{"formula": "Y2Sc4As3Te3", "sg": "P-1", "xc": "MACE-MPA-0 (machine-learned potential)", "isotropic shear modulus μ (Hill approximation) [GPa]": 43.28, "isotropic Young's modulus in the Voigt–Reuss–Hill (VRH) scheme [GPa]": 107.2, "highest Gamma-point phonon wavenumber of the calculated cell [1/cm]": 220.3, "E_mix (ref. Sc₂AsTe and Y₂AsTe, both R3̄m) [meV atom⁻¹]": 15.33, "Voigt-Reuss-Hill Poisson ratio ν_VRH": 0.238, "longitudinal wave speed cL in a polycrystal [km s⁻¹]": 4.793}
{"formula": "orthorhombic Sc₄HfN₅", "sg": "Immm", "xc": "PET-OMAD-S (machine-learned potential)", "isotropic shear modulus μ (Hill approximation) [GPa]": 173.8, "isotropic Young's modulus in the Voigt–Reuss–Hill (VRH) scheme [GPa]": 405.9, "Voigt-Reuss-Hill Poisson ratio ν_VRH": 0.168, "longitudinal wave speed cL in a polycrystal [km s⁻¹]": 8.260, "transverse wave speed cT in a polycrystalline solid [km s⁻¹]": 5.220, "θD from elastic constants [K]": 765.4}
{"formula": "Mg4SnGeO8", "sg": "F-43m", "xc": "HSE06", "isotropic shear modulus μ (Hill approximation) [GPa]": 86.84, "isotropic Young's modulus in the Voigt–Reuss–Hill (VRH) scheme [GPa]": 221.7, "E_mix (ref. Mg₂GeO₄ and Mg₂SnO₄, both Fd3̄m) [meV atom⁻¹]": 12.02, "Voigt-Reuss-Hill Poisson ratio ν_VRH": 0.277, "longitudinal wave speed cL in a polycrystal [km s⁻¹]": 7.783, "transverse wave speed cT in a polycrystalline solid [km s⁻¹]": 4.325}
{"formula": "Sc4TeSe5", "sg": "C2", "xc": "SevenNet-l3i5+D3(BJ) (machine-learned potential)", "isotropic shear modulus μ (Hill approximation) [GPa]": 22.37, "isotropic Young's modulus in the Voigt–Reuss–Hill (VRH) scheme [GPa]": 60.49, "highest Gamma-point phonon wavenumber of the calculated cell [1/cm]": 281.8, "E_mix (ref. Sc₂Te₃ and Sc₂Se₃, both R3̄c) [meV atom⁻¹]": 4.574, "Voigt-Reuss-Hill Poisson ratio ν_VRH": 0.352, "longitudinal wave speed cL in a polycrystal [km s⁻¹]": 4.542}
{"formula": "tetragonal LiInSe₂", "sg": "I4₁/amd", "xc": "MACE-MPA-0 (machine-learned potential)", "isotropic shear modulus μ (Hill approximation) [GPa]": 20.72, "isotropic Young's modulus in the Voigt–Reuss–Hill (VRH) scheme [GPa]": 51.82, "stiffness matrix element C11 [GPa]": 78.62, "stiffness matrix element C12 [GPa]": 25.33, "stiffness matrix element C13 [GPa]": 18.85, "stiffness matrix element C33 [GPa]": 43.30}
{"formula": "La3NPSb", "sg": "P21/m", "xc": "SevenNet-l3i5 (machine-learned potential)", "isotropic shear modulus μ (Hill approximation) [GPa]": 25.89, "isotropic Young's modulus in the Voigt–Reuss–Hill (VRH) scheme [GPa]": 66.57, "Voigt-Reuss-Hill Poisson ratio ν_VRH": 0.285, "longitudinal wave speed cL in a polycrystal [km s⁻¹]": 4.056, "transverse wave speed cT in a polycrystalline solid [km s⁻¹]": 2.223, "θD from elastic constants [K]": 235.3}
{"formula": "tetragonal LiMg₃W₂Pd₁₈", "sg": "I4mm", "xc": "MACE-MPA-0 (machine-learned potential)", "isotropic shear modulus μ (Hill approximation) [GPa]": 59.93, "isotropic Young's modulus in the Voigt–Reuss–Hill (VRH) scheme [GPa]": 156.9, "highest Gamma-point phonon wavenumber of the calculated cell [1/cm]": 316.1, "E_mix (ref. Mg₂WPd₉ and Li₂WPd₉, both P4/mmm) [meV atom⁻¹]": 0.262, "Voigt-Reuss-Hill Poisson ratio ν_VRH": 0.309, "longitudinal wave speed cL in a polycrystal [km s⁻¹]": 4.535}
{"formula": "Co5Te6", "sg": "R-3", "xc": "PET-OMat-S (machine-learned potential)", "isotropic shear modulus μ (Hill approximation) [GPa]": 43.24, "isotropic Young's modulus in the Voigt–Reuss–Hill (VRH) scheme [GPa]": 111.2, "stiffness matrix element C11 [GPa]": 146.8, "stiffness matrix element C12 [GPa]": 58.03, "stiffness matrix element C13 [GPa]": 60.09, "stiffness matrix element C33 [GPa]": 128.5}
{"formula": "trigonal PdCuSn₂", "sg": "P3̄m1", "xc": "MACE-MPA-0 (machine-learned potential)", "isotropic shear modulus μ (Hill approximation) [GPa]": 22.14, "isotropic Young's modulus in the Voigt–Reuss–Hill (VRH) scheme [GPa]": 60.89, "stiffness matrix element C11 [GPa]": 100.7, "stiffness matrix element C12 [GPa]": 79.86, "stiffness matrix element C13 [GPa]": 57.49, "stiffness matrix element C33 [GPa]": 142.9}
{"formula": "Cs4KAu5", "sg": "P4/mmm", "xc": "PET-MAD-S 1.6+D3(BJ) (machine-learned potential)", "isotropic shear modulus μ (Hill approximation) [GPa]": 8.55, "isotropic Young's modulus in the Voigt–Reuss–Hill (VRH) scheme [GPa]": 21.32, "stiffness matrix element C11 [GPa]": 20.63, "stiffness matrix element C12 [GPa]": 8.36, "stiffness matrix element C13 [GPa]": 10.99, "stiffness matrix element C33 [GPa]": 25.42}
{"formula": "tetragonal Pd₇SnP₂Te₂", "sg": "I4/mmm", "xc": "PET-OMat-S (machine-learned potential)", "isotropic shear modulus μ (Hill approximation) [GPa]": 35.27, "isotropic Young's modulus in the Voigt–Reuss–Hill (VRH) scheme [GPa]": 95.46, "stiffness matrix element C11 [GPa]": 150.2, "stiffness matrix element C12 [GPa]": 107.4, "stiffness matrix element C13 [GPa]": 74.38, "stiffness matrix element C33 [GPa]": 165.1}
{"formula": "tetragonal Nb₂FePtSn₂", "sg": "I4̄2d", "xc": "HSE06", "isotropic shear modulus μ (Hill approximation) [GPa]": 74.58, "isotropic Young's modulus in the Voigt–Reuss–Hill (VRH) scheme [GPa]": 196.6, "stiffness matrix element C11 [GPa]": 295.2, "stiffness matrix element C12 [GPa]": 128.0, "stiffness matrix element C13 [GPa]": 119.2, "stiffness matrix element C33 [GPa]": 297.0}
{"formula": "monoclinic Ni₂Fe₂Co₂Pd", "sg": "Pm", "xc": "SevenNet-l3i5 (machine-learned potential)", "isotropic shear modulus μ (Hill approximation) [GPa]": 61.08, "isotropic Young's modulus in the Voigt–Reuss–Hill (VRH) scheme [GPa]": 155.4, "highest Gamma-point phonon wavenumber of the calculated cell [1/cm]": 370.2, "E_mix (ref. Ni₂Fe₂Co₃ and Ni₂Fe₂Pd₃, both R3m) [meV atom⁻¹]": 38.22, "Voigt-Reuss-Hill Poisson ratio ν_VRH": 0.272, "longitudinal wave speed cL in a polycrystal [km s⁻¹]": 4.659}
{"formula": "rhombohedral Pb₂Sn₂S₃Se", "sg": "R3̄m", "xc": "SevenNet-0 (machine-learned potential)", "isotropic shear modulus μ (Hill approximation) [GPa]": 11.89, "isotropic Young's modulus in the Voigt–Reuss–Hill (VRH) scheme [GPa]": 33.03, "stiffness matrix element C11 [GPa]": 59.95, "stiffness matrix element C12 [GPa]": 48.53, "stiffness matrix element C13 [GPa]": 41.53, "stiffness matrix element C33 [GPa]": 63.31}
{"formula": "K3Au3As2", "sg": "R-3m", "xc": "HSE06", "isotropic shear modulus μ (Hill approximation) [GPa]": 8.82, "isotropic Young's modulus in the Voigt–Reuss–Hill (VRH) scheme [GPa]": 23.51, "stiffness matrix element C11 [GPa]": 35.39, "stiffness matrix element C12 [GPa]": 11.12, "stiffness matrix element C13 [GPa]": 18.27, "stiffness matrix element C33 [GPa]": 51.14}
{"formula": "orthorhombic Hf₂ZnC", "sg": "Cmcm", "xc": "PET-MAD-S 1.6 (machine-learned potential)", "isotropic shear modulus μ (Hill approximation) [GPa]": 87.40, "isotropic Young's modulus in the Voigt–Reuss–Hill (VRH) scheme [GPa]": 214.8, "Voigt-Reuss-Hill Poisson ratio ν_VRH": 0.229, "longitudinal wave speed cL in a polycrystal [km s⁻¹]": 4.605, "transverse wave speed cT in a polycrystalline solid [km s⁻¹]": 2.731, "θD from elastic constants [K]": 362.0}
{"formula": "orthorhombic PdPt₅NiSn", "sg": "Pmmm", "xc": "SevenNet-0 (machine-learned potential)", "isotropic shear modulus μ (Hill approximation) [GPa]": 43.93, "isotropic Young's modulus in the Voigt–Reuss–Hill (VRH) scheme [GPa]": 122.9, "highest Gamma-point phonon wavenumber of the calculated cell [1/cm]": 157.0, "Voigt-Reuss-Hill Poisson ratio ν_VRH": 0.399, "longitudinal wave speed cL in a polycrystal [km s⁻¹]": 3.956, "transverse wave speed cT in a polycrystalline solid [km s⁻¹]": 1.622}
{"formula": "BaMgBiH", "sg": "P4/nmm", "xc": "MACE-MPA-0 (machine-learned potential)", "isotropic shear modulus μ (Hill approximation) [GPa]": 18.29, "isotropic Young's modulus in the Voigt–Reuss–Hill (VRH) scheme [GPa]": 45.02, "stiffness matrix element C11 [GPa]": 64.11, "stiffness matrix element C12 [GPa]": 18.23, "stiffness matrix element C13 [GPa]": 21.07, "stiffness matrix element C33 [GPa]": 26.10}
{"formula": "orthorhombic Cd₄HgSeTe₄", "sg": "Imm2", "xc": "MACE-MPA-0+D3(BJ) (machine-learned potential)", "isotropic shear modulus μ (Hill approximation) [GPa]": 11.35, "isotropic Young's modulus in the Voigt–Reuss–Hill (VRH) scheme [GPa]": 31.04, "Voigt-Reuss-Hill Poisson ratio ν_VRH": 0.367, "longitudinal wave speed cL in a polycrystal [km s⁻¹]": 2.987, "transverse wave speed cT in a polycrystalline solid [km s⁻¹]": 1.367, "θD from elastic constants [K]": 141.7}
{"formula": "HfP2O6ClF", "sg": "P3m1", "xc": "SevenNet-0+D3(BJ) (machine-learned potential)", "isotropic shear modulus μ (Hill approximation) [GPa]": 21.61, "isotropic Young's modulus in the Voigt–Reuss–Hill (VRH) scheme [GPa]": 53.25, "highest Gamma-point phonon wavenumber of the calculated cell [1/cm]": 1090, "Voigt-Reuss-Hill Poisson ratio ν_VRH": 0.232}
{"formula": "W3PN2", "sg": "P-62c", "xc": "SevenNet-l3i5 (machine-learned potential)", "isotropic shear modulus μ (Hill approximation) [GPa]": 116.6, "isotropic Young's modulus in the Voigt–Reuss–Hill (VRH) scheme [GPa]": 314.8, "highest Gamma-point phonon wavenumber of the calculated cell [1/cm]": 473.2, "Voigt-Reuss-Hill Poisson ratio ν_VRH": 0.350, "longitudinal wave speed cL in a polycrystal [km s⁻¹]": 5.907, "transverse wave speed cT in a polycrystalline solid [km s⁻¹]": 2.835}
{"formula": "Pt2Te2Se3S5", "sg": "P1", "xc": "rVV10", "isotropic shear modulus μ (Hill approximation) [GPa]": 15.74, "isotropic Young's modulus in the Voigt–Reuss–Hill (VRH) scheme [GPa]": 41.50, "highest Gamma-point phonon wavenumber of the calculated cell [1/cm]": 278.0, "E_mix (ref. PtTeSe₄ and PtTeS₄, both C2/m) [meV atom⁻¹]": -0.017, "Voigt-Reuss-Hill Poisson ratio ν_VRH": 0.319}
{"formula": "rhombohedral CdHg₃Se₃Te", "sg": "R3m", "xc": "PET-OMAD-S (machine-learned potential)", "isotropic shear modulus μ (Hill approximation) [GPa]": 13.39, "isotropic Young's modulus in the Voigt–Reuss–Hill (VRH) scheme [GPa]": 36.69, "stiffness matrix element C11 [GPa]": 69.83, "stiffness matrix element C12 [GPa]": 36.87, "stiffness matrix element C13 [GPa]": 33.94, "stiffness matrix element C33 [GPa]": 74.85}
{"formula": "orthorhombic TiMo₁₁", "sg": "Cmmm", "xc": "EAM (force field)", "isotropic shear modulus μ (Hill approximation) [GPa]": 116.2, "isotropic Young's modulus in the Voigt–Reuss–Hill (VRH) scheme [GPa]": 300.8, "Voigt-Reuss-Hill Poisson ratio ν_VRH": 0.295, "longitudinal wave speed cL in a polycrystal [km s⁻¹]": 6.417, "transverse wave speed cT in a polycrystalline solid [km s⁻¹]": 3.462, "θD from elastic constants [K]": 458.9}
{"formula": "orthorhombic Hf₈In₃GaC₄", "sg": "Imm2", "xc": "PET-OMat-S (machine-learned potential)", "isotropic shear modulus μ (Hill approximation) [GPa]": 86.91, "isotropic Young's modulus in the Voigt–Reuss–Hill (VRH) scheme [GPa]": 213.1, "highest Gamma-point phonon wavenumber of the calculated cell [1/cm]": 616.1, "E_mix (ref. Hf₂GaC and Hf₂InC, both P63/mmc) [meV atom⁻¹]": 6.102, "Voigt-Reuss-Hill Poisson ratio ν_VRH": 0.226, "longitudinal wave speed cL in a polycrystal [km s⁻¹]": 4.675}
{"formula": "orthorhombic NbZrTi₂As₂", "sg": "Cmcm", "xc": "PET-MAD-S 1.6 (machine-learned potential)", "isotropic shear modulus μ (Hill approximation) [GPa]": 61.47, "isotropic Young's modulus in the Voigt–Reuss–Hill (VRH) scheme [GPa]": 159.3, "highest Gamma-point phonon wavenumber of the calculated cell [1/cm]": 349.7, "Voigt-Reuss-Hill Poisson ratio ν_VRH": 0.296, "longitudinal wave speed cL in a polycrystal [km s⁻¹]": 5.510, "transverse wave speed cT in a polycrystalline solid [km s⁻¹]": 2.966}
{"formula": "chalcopyrite CuAlSe₂", "sg": "I4̄2d", "xc": "HSE06", "isotropic shear modulus μ (Hill approximation) [GPa]": 30.13, "isotropic Young's modulus in the Voigt–Reuss–Hill (VRH) scheme [GPa]": 79.18, "stiffness matrix element C11 [GPa]": 97.45, "stiffness matrix element C12 [GPa]": 58.25, "stiffness matrix element C13 [GPa]": 58.32, "stiffness matrix element C33 [GPa]": 93.91}
{"formula": "MgZn3STe3", "sg": "Amm2", "xc": "r²SCAN", "isotropic shear modulus μ (Hill approximation) [GPa]": 21.56, "isotropic Young's modulus in the Voigt–Reuss–Hill (VRH) scheme [GPa]": 56.43, "Voigt-Reuss-Hill Poisson ratio ν_VRH": 0.309, "longitudinal wave speed cL in a polycrystal [km s⁻¹]": 4.013, "transverse wave speed cT in a polycrystalline solid [km s⁻¹]": 2.111, "θD from elastic constants [K]": 233.5}
{"formula": "orthorhombic Ta₃Ti₃WCo₅", "sg": "Imm2", "xc": "EAM (force field)", "isotropic shear modulus μ (Hill approximation) [GPa]": 37.23, "isotropic Young's modulus in the Voigt–Reuss–Hill (VRH) scheme [GPa]": 103.3, "highest Gamma-point phonon wavenumber of the calculated cell [1/cm]": 286.4, "E_mix (ref. Ti₆WCo₅ and Ta₆WCo₅, both Immm) [meV atom⁻¹]": 54.73, "Voigt-Reuss-Hill Poisson ratio ν_VRH": 0.388, "longitudinal wave speed cL in a polycrystal [km s⁻¹]": 4.304}
{"formula": "TaNb7N8", "sg": "P-6m2", "xc": "PET-OMat-S (machine-learned potential)", "isotropic shear modulus μ (Hill approximation) [GPa]": 176.7, "isotropic Young's modulus in the Voigt–Reuss–Hill (VRH) scheme [GPa]": 449.1, "highest Gamma-point phonon wavenumber of the calculated cell [1/cm]": 643.3, "E_mix (ref. NbN and TaN, both P63/mmc) [meV atom⁻¹]": -3.493, "Voigt-Reuss-Hill Poisson ratio ν_VRH": 0.271, "longitudinal wave speed cL in a polycrystal [km s⁻¹]": 7.918}
{"formula": "Ruddlesden-Popper Rb₃Cd₂Cl₇", "xc": "SevenNet-l3i5 (machine-learned potential)", "isotropic shear modulus μ (Hill approximation) [GPa]": 8.71, "isotropic Young's modulus in the Voigt–Reuss–Hill (VRH) scheme [GPa]": 22.91, "stiffness matrix element C11 [GPa]": 38.86, "stiffness matrix element C12 [GPa]": 11.07, "stiffness matrix element C13 [GPa]": 12.58, "stiffness matrix element C33 [GPa]": 34.93}
{"formula": "ScPt5Zn4", "sg": "P4/mmm", "xc": "PET-OMat-S (machine-learned potential)", "isotropic shear modulus μ (Hill approximation) [GPa]": 58.44, "isotropic Young's modulus in the Voigt–Reuss–Hill (VRH) scheme [GPa]": 156.7, "stiffness matrix element C11 [GPa]": 238.4, "stiffness matrix element C12 [GPa]": 109.2, "stiffness matrix element C13 [GPa]": 145.1, "stiffness matrix element C33 [GPa]": 200.4}